Simulation summary

Crystal  Symmetry  Theory  Remark  Heat of formation [eV atom⁻¹]
In4PAs2Sb  Pmm2  DFT (r2SCAN)  doubtful: it includes the strain energy of another functional's geometry  -0.33